Calculated properties

At the PET-OMat-S (machine-learned potential) level, Al2LaP (space group P6_222, hexagonal) shows a volume per atom of 21.8 Å3/atom.
According to DFT-PBEsol, CuMg (space group P4mm, tetragonal) has a volume per atom of 15.5 Å3/atom.
At the SevenNet-l3i5 (machine-learned potential) level, Mg2AgSn2 (space group I41/amd) (+0.75% biaxial strain in the (100) plane) shows a volume per atom of 24.0 Å3/atom.
At the DFT (LDA) level, Ni6SbSe2 (space group I4mm, tetragonal) shows a volume per atom of 13.2 Å3/atom.